{"formula": "Ca3Cu2Zn2Bi4", "sg": "P-3m1", "xc": "r2SCAN+rVV10", "reflectance at a wavelength of 450 nm [%]": 53, "reflectance at a wavelength of 550 nm [%]": 55, "reflectance at a wavelength of 633 nm [%]": 53, "reflectance at a wavelength of 650 nm [%]": 51}
{"formula": "Zr3Cu2Zn", "sg": "Fd-3m", "xc": "DFT (r2SCAN)", "reflectance at a wavelength of 450 nm [%]": 52, "reflectance at a wavelength of 550 nm [%]": 64, "reflectance at a wavelength of 633 nm [%]": 63, "reflectance at a wavelength of 650 nm [%]": 62}
{"formula": "CsAg2Hg2F7", "sg": "I4/mmm", "xc": "DFT (r2SCAN)", "reflectance at a wavelength of 450 nm [%]": 10, "reflectance at a wavelength of 550 nm [%]": 10, "reflectance at a wavelength of 633 nm [%]": 10, "reflectance at a wavelength of 650 nm [%]": 10}
{"formula": "AgSnTeSe4", "sg": "Imma", "xc": "r2SCAN+rVV10", "reflectance at a wavelength of 450 nm [%]": 48, "reflectance at a wavelength of 550 nm [%]": 45, "reflectance at a wavelength of 633 nm [%]": 43, "reflectance at a wavelength of 650 nm [%]": 43}